Calculated properties

HSE run on (11-20)-oriented rhombohedral WTa3C3 surface in R3m, rhombohedral, 7.7 Å thin film (remark: doubtful: it includes the strain energy of another functional's geometry) finished: surface energy = 3.51 J/m2